Simulation summary

[HSE06] In5As4Sb [Cm], neutral In interstitial, 30-atom cell, from the pure elements (remark: doubtful: it includes the strain energy of another functional's geometry): ΔE_f = 2.7 eV
[r2SCAN+SOC] tetragonal yttrium disilicide, gallium-on-silicon substitution (Ga_{Si}), on 1 of 36 sublattice sites: electronic DOS in a window of about ±0.4 eV centered on the Fermi energy = 0.400 states/eV per atom
[r²SCAN] MgSc2ZrO [No. 123], neutral zirconium vacancy defect (Vac_{Zr}), 40 atoms per supercell: electronic DOS in a window of about ±0.4 eV centered on the Fermi energy = 0.660 states/eV per atom
[AM05] ordered Hf0.25Zr0.75O2 [No. 21], yttrium-on-zirconium substitution (Y_{Zr}) (site 1 of 2), on 1 of 12 sublattice sites (remark: doubtful: the moment doesn't fit the electron count, so bands are partly filled on this k-mesh): net spin magnetic moment per cell = 0.870 Bohr magnetons, largest local magnetic moment (spin contribution) = 0.074 Bohr magnetons
[LDA] MgGeN2 [I-42d], (110) surface, 10.0 Å film: E_vac − E_VBM = 5.5 eV
[WC] LaH2Cl, neutral H vacancy (6-fold site) in a sheet, 72-atom cell (remark: doubtful): electron affinity χ = 4.1 eV
[HISS] (10-10) Mg6AuBi2 surface [No. 189], d_slab = 13.2 Å: calculated band-gap energy = 0.0 eV
[PBEsol] ordered Sn0.25Ge0.75S0.5Te0.5 [No. 6], antimony-on-germanium substitution (Sb_{Ge}) (next to 1 S), on 1 of 12 sublattice sites: calculated HOMO-LUMO energy gap ΔE_HL = 0.000 eV